Simulation summary

Crystal  Space group  Functional  Remark  Density of states within about 0.2 eV of the Fermi level [states/eV per atom]
rhombohedral GeSb2Se4  R-3m  rVV10  doubtful  0.223